At the DFT (r2SCAN) level, MoN8WZn6 in Pm shows a distance from tungsten to the closest atom in its first coordination shell of 1.865 angstrom and a longest center-to-vertex distance in the W coordination polyhedron of 1.885 angstrom. According to DFT (PBE), WTiV2O8 in Pm has a distance from tungsten to the closest atom in its first coordination shell of 1.893 angstrom and a longest center-to-vertex distance in the W coordination polyhedron of 2.016 angstrom. According to DFT (PBEsol), MoSi6TaW in Cm has a distance from tungsten to the closest atom in its first coordination shell of 2.615 angstrom and a longest center-to-vertex distance in the W coordination polyhedron of 2.655 angstrom. According to PBE+D3(BJ), S5Se3W4 in Cm has a distance from tungsten to the closest atom in its first coordination shell of 2.406 angstrom and a longest center-to-vertex distance in the W coordination polyhedron of 2.538 angstrom.